elementary step Si₃H₈* → SiH₃SiH₂* + SiH₃* over the Si termination of Mo₃Si(110) in the presence of preadsorbed chlorine (8.9 atoms/nm²), 1.35 nm² surface supercell / RPBE//rev-vdW-DF2 (remark: the layer rearranges into a higher form than its reference, and a lower one may exist; DFT didn't follow the whole path; the reactant is unbound in this method, so this means little) / barrier height from the adsorbed reactant to the transition state: 3.97 eV
reaction SiH2Cl2* → SiH2Cl* + Cl* on Si-terminated MnP-type RhSi(011) (axes b < a < c) precovered with 4.4 CH2CHCH2 per nm², 1.58 nm² surface supercell / RPBE//rev-vdW-DF2 (remark: the layer rearranges into a higher form than its reference, and a lower one may exist; the barrier may be too high, as the path starts above the reactants' lowest state) / reverse reaction barrier with respect to separately adsorbed products: 2.63 eV
reaction Ir(EtCp)(CO)2* → Ir(cyclo[C(CHCH3)CHCHCHCH])(CO)2* + H* on Ir(111) precovered with 5.6 NH per nm², 1.61 nm² surface supercell / harmonic transition-state theory on r²SCAN+rVV10//rev-vdW-DF2 (remark: the same calculation in rev-vdW-DF2 missed its lab check on clean surfaces' barriers; the layer rearranges into a higher form than its reference, and a lower one may exist; an adsorbate's ring lies on the surface, and has nearly left its metal; the layer has a lower arrangement that the search missed; the search may have missed a lower arrangement of the layer; may be too fast, as any rise to the separated fragments isn't counted) / log10(k_f/s⁻¹) at 200 °C: 6.7 / log10(k_f/s⁻¹) at 300 °C: 7.8 / log10(k_f/s⁻¹) at 400 °C: 8.6
amorphous In-Ga-Zn oxide (In:Ga:Zn = 1:3:6), Zn atom (bonded to 4 O; 2.62 Å from the defect) at an O vacancy holding one H (charge -1; as H on metal; the missing O was bonded to 1 Ga and 3 Zn; nearest metals Zn at 1.5 Å, Ga at 1.7 Å, Zn at 2.0 Å, Zn at 2.3 Å and Ga at 3.5 Å) / r²SCAN (remark: such values missed their lab check; a learned potential made the glass; metals trap two of the electrons, and in HSE06 such forms are almost never as stable as charge +1) / ⁶⁷Zn quadrupole coupling constant (C_Q): 21.7 MHz / electric field gradient asymmetry parameter: 0.55
fluorinated α-Al2O3(0001), with 15.3 bridging F per nm², then modified (O replaced by 2 F: 1.5 per nm²), recoil ejection of AlF2 from the surface, 1.37 nm² cell, 0 K, initial velocity along the outward normal given to the whole AlF₂ unit, which is anchored by 3 Al-F bonds and whose Al sits 1.10 Å below the top atom / r²SCAN molecular dynamics (remark: not checked against measurements) / estimated residual outward kinetic energy of AlF₂ after escape, for a recoil energy of 11.42 eV: 0.37 eV / estimated residual outward kinetic energy of AlF₂ after escape, for a recoil energy of 12.32 eV: 1.57 eV
amorphous In-Ga-Zn oxide (In:Ga:Zn = 3:1:2), O atom (neighbours In at 2.06 Å (which has 6 O), Zn at 2.12 Å (5 O), Zn at 2.17 Å (5 O), In at 2.19 Å (4 O); H at 2.17 Å; 2.17 Å from the defect) at an O vacancy with one H 2.3 Å away (charge -1; as H on metal; the missing O was bonded to 3 In and 1 Ga; the metals nearest to the vacant site are Ga at 1.8 Å, In at 2.1 Å, In at 2.3 Å, In at 2.7 Å and Zn at 3.0 Å) / r²SCAN (remark: not checked against measurements; a learned potential made the glass; the structure isn't a minimum in HSE06; it may ionize in a larger cell; metals trap two of the electrons, and in HSE06 such forms are almost never as stable as charge +1; without the cell's charged background, about 0.2 eV higher per unit of positive charge; with the core hole its sign may differ) / initial-state O 1s core-level binding energy shift relative to the O average in the defect-free film: -0.74 eV / O 1s binding energy shift in the initial-state approximation, relative to the same atom without the defect: -0.96 eV
amorphous Ga₂O₃ (a-Ga₂O₃), O atom (bonded to 4 Ga at 1.92 to 2.29 Å), defect-free, melt-quenched sample 7 / HSE06 on r²SCAN geometries (remark: such values missed their lab check; a learned potential made the glass) / ¹⁷O quadrupolar coupling constant C_Q: 4.10 MHz
wurtzite ZnO(0001) capacitor with short-circuited Mo(110) electrodes, 8 cation planes thick, bcc Mo strained to fit the film, single domain, planes counted from the interface that the polarization points away from / r²SCAN+rVV10 (remark: not checked against measurements; an interface reacted) / cation–anion polar displacement along the film normal in cation plane 7: 0.61 Å / cation–anion polar displacement along the film normal in cation plane 8: 0.12 Å
amorphous oxide with a metal composition of In:Ga:Zn = 1:2:1, Zn atom (bonded to 5 O; 3.98 Å from the defect) at interstitial H (charge -1; as H on metal; nearest metals Ga at 1.6 Å, Zn at 2.1 Å, In at 2.8 Å, Zn at 3.0 Å and Zn at 3.2 Å) / r²SCAN (remark: not checked against measurements; a learned potential made the glass; usually not the lowest form at this charge; without the cell's charged background, about 0.2 eV higher per unit of positive charge; with the core hole its sign may differ) / initial-state Zn 1s core-level binding energy shift relative to the Zn average in the defect-free film: -0.11 eV / Zn 1s binding energy shift in the initial-state approximation, relative to the same atom without the defect: 0.01 eV
the reaction Co(tmeda)Cl* → CoCl* + tmeda* on Co/Si-terminated CoSi2(110), tmeda: tetramethylethylenediamine / RPBE//rev-vdW-DF2 (remark: DFT didn't follow the whole path) / barrier height from the adsorbed reactant to the transition state: 0.87 eV
hydroxylated monoclinic HfO2(-111), with 2.3 terminal OH and 2.3 bridging OH per nm², N atom (in C4H12N2Zr; bonded to 2 C and Zr) of the adsorbed product of the step O-H* + O-Zr(NMe2)3* → (O)2Zr(NMe2)2* + HNMe2 (earlier: Zr(NMe2)4 binds at O-H and loses NMe2 as HNMe2), coverage 0.76 per nm² / r²SCAN+rVV10 (remark: the product may have lower forms) / N–C bond length: 1.45 Å / N–Zr bond length: 2.04 Å / Δz above the uppermost heavy atom of the adsorbate-free surface: 2.0 Å
aqueous reaction of HF with SiF₃–NHSiH₃ (a molecular model of silicon nitride) to cleave the Si–N linkage, 2 added explicit waters, c(etchant) = 1 mol/L, along the associative path / DLPNO-CCSD(T)/CBS//B3LYP-D4 plus ωB97M-V/SMD solvation (remark: this method missed its lab check; the change with temperature is unreliable; rough, as its top isn't a saddle; ωB97M-V's Si-N barriers are far below those from measured etch rates) / log10 k (Eyring, per bond, k in s⁻¹, 80 °C, 1 M etchant): 5.4
amorphous indium-gallium oxide (1:5 In:Ga), Ga atom (with a share of the trapped electrons; neighbours O at 1.90, 2.07 and 2.23 Å; nearest metal Ga at 2.99 Å; 1.5 Å from the defect) at an O vacancy (charge 0; the missing O was bonded to 3 Ga; nearest metals Ga at 1.5 Å, Ga at 2.0 Å, Ga at 2.1 Å, In at 3.5 Å and Ga at 3.7 Å) / LAK ΔSCF on r²SCAN geometries (remark: not checked against measurements; a learned potential made the glass) / Ga 2p core-level shift (CLS) from the mean Ga binding energy in the pristine film: -0.66 eV
wurtzite-structure ZnO with 25% of its cation sites occupied by Be, uniform switching path through layered-hexagonal, (0001) film, ε_biax = 0%, one quasirandom Zn₃₆Be₁₂O₄₈ cell / r²SCAN (remark: not checked against measurements) / barrier height for polarization switching: 224.1 meV per formula unit / energy offset of the reversed-polarization state from the starting state, without dopant migration: -3.0 meV per formula unit / P_s = ΔP/2 along the c axis: 92.0 μC/cm²
cleavage of Si₃H₈* into SiH₃SiHSiH₃* + H* on a TaSi₂(101̄2) slab terminated by Si and pre-covered by 7.9 CH₃ per nm², 1.53 nm² surface supercell / r²SCAN+rVV10//rev-vdW-DF2 (remark: the same calculation in rev-vdW-DF2 missed its lab check on clean surfaces' barriers; the surface itself rearranges; the layer rearranges into a lower form than its reference; an adsorbed state may be short-lived; it may split as it lands; the layer has a lower arrangement that the search missed; the saddle has no imaginary mode on a rigid slab; counts from the reactant's rearranged layer; the top may be too high, as its layer is in a higher form than the reactant's; the saddle is mainly another motion than the bond's breaking; further bonds break past the saddle) / barrier height from the adsorbed reactant to the transition state: 1.60 eV
dried amorphous SiO₂ substrate with exposed, strained silicon sites and 1.4 × 10¹⁴ free OH groups per cm², N atom (bonded to 2 C and Ta, and to Si of the surface; one of 2 alike) of intact adsorbed Ta(NMe2)5, adsorbate coverage of 0.69 per nm² / HSE06 ΔSCF on r²SCAN+rVV10 geometries (remark: its lab check passed, but had no case like this; one small patch, and a learned potential made the glass; the surface is metastable, as it has a lower form; at best metastable, as a reacted form is lower) / BE(N 1s) relative to E_vac of the surface prior to adsorption (single-line experimental calibration): 404.56 eV
Si on Ga's site near the interface of amorphous SiO2 on amorphous InGaZnO4, 3.7 Å into the amorphous InGaZnO4 from interface 2, at a site bonded to 5 O / HISS (remark: one site in one model; shallow levels aren't counted) / stable charge q between the valence and conduction band edges of a-InGaZnO₄: 1 e
protolytic elimination of HCl from ReCl₅ + CH₃OH to form Re(CH₃O)Cl₄ in the gas phase / transition-state theory with Eckart tunneling on r²SCAN-D4//ωB97X-D3(BJ) (remark: the same calculation in ωB97M-V missed its lab check on rates; strong spin-orbit coupling is left out) / log10 of the high-pressure-limit rate constant (cm³ molecule⁻¹ s⁻¹) at 100 °C: -11.9 / log10 of the high-pressure-limit rate constant (cm³ molecule⁻¹ s⁻¹) at 200 °C: -12.3 / log10 of the high-pressure-limit rate constant (cm³ molecule⁻¹ s⁻¹) at 300 °C: -12.6 / log10 of the high-pressure-limit rate constant (cm³ molecule⁻¹ s⁻¹) at 400 °C: -12.7
Al-site-doped AlN (P63mc, [Sn]/([Sn]+[Al]) = 2.78%, N_Sn = 1.3×10²¹ cm⁻³), regularly spaced neutral dopants, constrained to the pristine r2SCAN cell, no SO coupling / LAK on r²SCAN geometries (remark: not checked against measurements; one dopant per cell can't show mixed charge states) / number of itinerant carriers in the host bands per dopant: 0.00
amorphous gallium-zinc oxide (5:1 Ga:Zn), Ga atom (bonded to 4 O; 3.91 Å from the defect) at an O vacancy (charge 0; the missing O was bonded to 3 Ga; nearest metals Ga at 1.6 Å, Ga at 1.7 Å, Ga at 2.1 Å, Zn at 2.8 Å and Ga at 3.0 Å) / r²SCAN (remark: such values missed their lab check; a learned potential made the glass) / ⁷¹Ga quadrupolar coupling constant C_Q: 14.5 MHz / electric field gradient asymmetry parameter: 0.55
θ-CuAl₂ with Cl substituted on Cu sites at the (112)[11̄0] symmetric tilt grain boundary, solute swapped for a Cu atom 1.3 Å from the plane of the boundary, one per 0.83 nm² of boundary area / r²SCAN (remark: not checked against measurements; the solute relaxes over 1 Å off that site) / segregation energy from its most stable form, off the lattice sites beside an empty Cu site, in bulk CuAl2 (negative if bound): -0.84 eV
GaN(101̄0) (bare), band of the Mo-O stretch of O bonded to Mo (one mode per cell) at the reacting site after the step MoO2Cl2 → MoO2Cl* + Cl*, 1.0 nm² supercell / rev-vdW-DF2 (remark: the product may have lower forms) / mean bond distance of the stretching bonds: 1.678 Å
Re on Ta's site in amorphous Ru37Ta37N26, mean over sites / r²SCAN (remark: a learned potential made the glass) / Bader charge of Re: 0.74 e / QTAIM atomic volume of Re: 15.6 Å3 / magnetic moment on Re: 0 Bohr magnetons / shortest Re–X distance (X = any atom): 2.02 Å
bare β-Si₃N₄ (101̄0) surface, Hf atom (in C6H17HfN3; bonded to 3 N, and to 2 N of the surface) of reacted Hf(NMe2)4 (split into C6H17HfN3 (on N and Si), H (on N) and C2H6N (on Si)), adsorbate coverage of 0.76 per nm² / r²SCAN ΔSCF on r²SCAN+rVV10 geometries (remark: not checked against measurements; other products may be lower; less sure for a transition metal in a compound) / initial-state Hf 4f7/2 CLS referenced to Hf bonded to 4 N in Hf(NMe2)4 vapor: 2.97 eV